Mg$_2$ZnO$_3$ (space group P4/nmm, No. 129), uniaxial [100] strain of +3% by PET-OMat-S (machine-learned potential) => volume 10.0 Å³/atom
CuAuIn$_4$ (space group P4/mmm, No. 123) by r²SCAN => volume 22.3 Å³/atom
CuScTe$_2$ (space group I$\bar{4}$2d, No. 122) by HISS => theoretical smallest direct gap 2.321 eV
BaZn$_2$GeAs (space group I4mm, No. 107) by DFT-LDA => formation energy -0.47 eV/atom